| Formula | Space group | experimental value | Theory | Remark | Formation energy from the elements [eV per atom] |
|---|---|---|---|---|---|
| rhombohedral TaVCo₃Cu | R3m | - | LDA | doubtful: it includes the strain energy of another functional's geometry | -0.08 |
| rhombohedral MgSn₂P₂ | R3̄m | - | OFR2 | - | -0.24 |
| LuSbO4 | P21/c | - | r²SCAN+D3(BJ) | - | -2.65 |
| tetragonal ordered In₀.₂₅Ga₀.₅Al₀.₂₅As | I4̄ | - | LDA | doubtful: it includes the strain energy of another functional's geometry | -0.32 |
| orthorhombic BaAg₂ZnSn | Imm2 | - | rev-vdW-DF2 | doubtful: it includes the strain energy of another functional's geometry | -0.29 |
| Pb4CdSe5 | Immm | - | r²SCAN | - | -0.66 |
| RbYIn2Br6 | R3 | - | WC | doubtful: it includes the strain energy of another functional's geometry | -1.46 |
| orthorhombic Hf₂TiNiSi₄ | Pmm2 | - | RPA@r²SCAN | - | -0.33 |
| Sr4Pd3Sn | Pmm2 | - | LDA | doubtful: it includes the strain energy of another functional's geometry | -0.63 |
| orthorhombic Cu₃InSe₆ | Cmmm | - | MACE-MPA-0 (machine-learned potential) | - | -0.09 |
| triclinic C₁₆Cl₈N₂ | P1̄ | - | PET-OMat-S+D3(BJ) (machine-learned potential) | - | 0.01 |
| tetragonal PdPb₃P₄ | I4̄2m | - | r²SCAN | - | 0.08 |
| tetragonal Ir₂Co₄PtGeSi₄ | I4mm | - | r²SCAN | doubtful: it includes the strain energy of another functional's geometry | -0.32 |
| cubic LiZrRhSi | F4̄3m | - | r²SCAN | - | -0.84 |
| rhombohedral In₄BPSb₄ | R3m | - | PBEsol | - | 0.30 |
| rhombohedral CaRhH₆ | R3̄m | - | PBEsol | - | -0.24 |
| tetragonal CdSb₂ | I4₁22 | - | r²SCAN | - | -0.06 |
| hexagonal PdPt₂CoGe₂ | P6̄m2 | - | MACE-MPA-0 (machine-learned potential) | - | -0.24 |
| hexagonal In₂SnO | P6₃/mmc | - | optPBE-vdW | - | -0.54 |
| monoclinic CdHg₂S₃ | Cc | - | GAM | - | -0.16 |
| hexagonal U₂Co₃Al | P6₃/mmc | - | PBEsol | - | -0.31 |
| orthorhombic KAgCrO₃ | Cmcm | - | PBE+U | - | -1.50 |
| monoclinic Hf₅Au | C2/m | - | SG4 | doubtful: it includes the strain energy of another functional's geometry | -0.14 |
| orthorhombic ordered GaAs₀.₅Sb₀.₅ | Aem2 | - | PBEsol | - | -0.20 |
| VBr2Cl | Ama2 | - | HSE06 | doubtful: it includes the strain energy of another functional's geometry | -1.43 |
| InPd4BiSb2 | P1 | - | PBEsol | - | -0.43 |
| C14 Laves phase NbCo₂ | - | NbCo2 (Fd-3m): formation enthalpy = -13.7 kcal/mol (298 K) | BEEF-vdW | doubtful: it includes the strain energy of another functional's geometry | -0.12 |
| rhombohedral RbBe₄P₃ | R3̄m | - | MACE-MPA-0 (machine-learned potential) | - | -0.33 |
| PbMn2Cl6 | P-31m | - | PBEsol | - | -1.09 |
| hexagonal Zn₄ScAlO₇ | P6₃/mmc | - | rSCAN | doubtful: it includes the strain energy of another functional's geometry | -2.38 |
| rhombohedral ordered ZnSn₀.₅Si₀.₅O₃ | R3 | - | SevenNet-l3i5 (machine-learned potential) | - | -1.75 |
| trigonal Zr₄SnSe₆Te₄ | P3m1 | - | LDA | doubtful: it includes the strain energy of another functional's geometry | -1.00 |